Simulation summary

When Rb2Te5 in Cmcm is calculated with hybrid DFT (HSE06), the calculated least direct gap is 0.66 eV. When B26O40Pb in C2 is calculated with hybrid DFT (HSE06), the calculated least direct gap is 5.64 eV, the calculated band gap with spin-orbit coupling is 4.47 eV and the density is 2.38 g/cm³. When CuMgN in I4/mmm is calculated with hybrid DFT (HSE06), the calculated least direct gap is 2.12 eV, the density is 4.31 g/cm³ and the energy above competing phases is 67 meV/atom. We ran hybrid DFT (HSE06) on NaTe3 in P-3c1 and found that its calculated least direct gap is 0.98 eV.